DFT results

According to r2SCAN+rVV10, initially clean Pd(111) after adsorption of 7.6 F atoms per nm² (0.79 nm² slab cell) (remark: a rebuilt layer, which a real surface needn't reach; from a provisional projection; its electronic state is in doubt; r2SCAN+rVV10's magnetism here may be an artefact) has a mean F-Pd ICOHP for added fluorine bonded to 3 Pd of -1.35 eV and a ⟨ICOBI⟩(F–Pd), added F, CN_Pd = 3 of 0.17.